Simulation summary

Crystal, System, Theory, Remark, ¹¹⁵In quadrupolar coupling constant C_Q [MHz]
amorphous 3:1:2 indium-gallium-zinc oxide, "In atom (bonded to 5 O; to 6 O without the defect; 2.51 Å from the defect) at an O vacancy holding one H (charge +1; as H on metal; the missing O was bonded to 1 In, 1 Ga and 2 Zn; nearest metals Zn at 2.0 Å, Zn at 2.0 Å, In at 2.5 Å, Ga at 2.9 Å and Ga at 3.2 Å)", LAK on r²SCAN geometries, "such values missed their lab check, which had only other elements; a learned potential made the glass", 219